First-principles data

[r2SCAN] GaGe3La2Zn4 in P-4m2: average volume of lanthanum atoms by Bader partitioning = 22.8 Å^3, average volume of zinc atoms by Bader partitioning = 15.8 Å^3, average volume of gallium atoms by Bader partitioning = 19.3 Å^3, average volume of germanium atoms by Bader partitioning = 22.8 Å^3
[r2SCAN+U] FFeO in P4_12_12: average volume of iron atoms by Bader partitioning = 7.8 Å^3, average volume of oxygen atoms by Bader partitioning = 13.2 Å^3, average volume of fluorine atoms by Bader partitioning = 12.4 Å^3
[r2SCAN] AgMg5Sc4 in P4/mmm: average volume of scandium atoms by Bader partitioning = 18.5 Å^3, average volume of magnesium atoms by Bader partitioning = 22.2 Å^3, average volume of silver atoms by Bader partitioning = 37.0 Å^3
[r2SCAN] BNi2Y in P6_222: average volume of yttrium atoms by Bader partitioning = 13.9 Å^3, average volume of nickel atoms by Bader partitioning = 14.7 Å^3, average volume of boron atoms by Bader partitioning = 10.3 Å^3
[r2SCAN] AcNbO6Sr2 in P2_1/c: average volume of strontium atoms by Bader partitioning = 17.0 Å^3, average volume of actinium atoms by Bader partitioning = 21.3 Å^3, average volume of niobium atoms by Bader partitioning = 9.0 Å^3, average volume of oxygen atoms by Bader partitioning = 15.2 Å^3
[r2SCAN] Cu2GeS4Sr in Pmn2_1: average volume of strontium atoms by Bader partitioning = 19.8 Å^3, average volume of copper atoms by Bader partitioning = 15.1 Å^3, average volume of germanium atoms by Bader partitioning = 13.1 Å^3, average volume of sulfur atoms by Bader partitioning = 26.7 Å^3
[r2SCAN] HHfSb in P-6m2: average volume of hafnium atoms by Bader partitioning = 13.8 Å^3, average volume of antimony atoms by Bader partitioning = 27.7 Å^3, average volume of hydrogen atoms by Bader partitioning = 6.4 Å^3
[r2SCAN] Sc4PdZn2In in R-3m: average volume of scandium atoms by Bader partitioning = 12.1 Å^3, average volume of palladium atoms by Bader partitioning = 29.1 Å^3, average volume of zinc atoms by Bader partitioning = 23.4 Å^3, average volume of indium atoms by Bader partitioning = 30.1 Å^3